Computed values

Crystal	Method	Remark	Bond dissociation energy at 0 K [eV]
gas-phase dissociation SeMe(NHMe) → SeMe + NHMe	CCSD(T)//ωB97X-D3(BJ)	not checked against measurements	2.25